Calculated properties

compound & symmetry & case & method & remark & Δρ$_{0}$,avg/c in the dilute limit [μΩ cm per at.%] \\
\hline
titanium disilicide & Fddd, No. 70 & Ga substitutional on Si ($\mathrm{Ga_{Si}}$), with a the shortest axis and c the longest & PBEsol + defect scattering theory & not checked against measurements & 2.32 \\
CuAl & C2/m & Mg on Cu's site, the 4i Cu site whose nearest neighbor is Al at 2.49 Å, cell with β = 125° & PBEsol + defect scattering theory & not checked against measurements & 1.95 \\